Calculated properties

compound; symmetry; case; method; remark; result
Ni2AuCd; P4/mmm; -; OFR2; doubtful: the average over energy may be far from the value at the Fermi level itself, and can even change the other way; density of electronic states g(E) within roughly 0.2 eV on either side of the Fermi level 0.950 states/eV per atom
Ta2NbC3; P4/nmm; -; BLYP; -; cell volume per atom 12 Å³ per atom
ordered MgSe0.5Te0.5; I-42d; biaxial ε_∥ = +1.2%, (001) plane; DFT (r2SCAN); -; cell volume per atom 30 Å³ per atom
GeS2; P3_121; +1.5% biaxial (0001) strain at constant perpendicular cell length; DFT (r2SCAN); -; lowest q = 0 optical phonon frequency ν_opt (minus sign if imaginary) 50.02 cm-1
Sr2HgO3; R-3m; -; DFT (r2SCAN); doubtful: two programs disagree under PBEsol; electron effective mass m* 0.71 mₑ
MgAl2GeN4; I-42m; -; DFT (r2SCAN); -; calculated bandgap energy 4.0 eV
InZn; I41/amd; on the lattice of InSn; SOGGA; -; "density of electronic states g(E) within roughly 0.2 eV on either side of the Fermi level 0.454 states/eV per atom; average v_F 13.00 10⁵ m/s"
TlInS; Cmcm; biaxial ε_∥ = -1.6%, (001) plane; DFT-PBEsol; -; cell volume per atom 26 Å³ per atom
L21 Ni2MgSb; -; -; DFT (r2SCAN); -; "density of electronic states g(E) within roughly 0.2 eV on either side of the Fermi level 0.402 states/eV per atom; average v_F 6.520 10⁵ m/s; direction-averaged ω_p 5.722 eV; ⟨ρλ⟩ (orientational average) 10.19 10⁻¹⁶ Ω m²"
half-Heusler VCoGe; -; -; LAK; -; hole effective mass (harmonic mean over directions) 1.380 mₑ
K4Pb2BiSb3; Cm; -; DFT (r2SCAN); -; "volumetric mass density 4.479 g/cc; mean distance to the closest neighbouring atom 3.207 Å; cell length a 16.36 Å; b-axis lattice constant 7.686 Å; cell length c 7.595 Å; β angle of the conventional unit cell 117.2 °"
Mg3Ir2RuIn3; P-62m; -; DFT (r2SCAN); -; density of electronic states g(E) within roughly 0.2 eV on either side of the Fermi level 0.617 states/eV per atom